Calculated properties

Zr$_2$CN in P4/mmm, (110) surface plane, 4.7 Å thick film
functional: WC
computed band gap: 0.0 eV

ordered Mg$_{0.5}$Cd$_{0.5}$Te in P3m1, Sb incorporated on the Mg sublattice, substitution level 1/9
functional: MACE-MPA-0+D3(BJ) (machine-learned potential)
ΔE$_{sub}$: 2.9 eV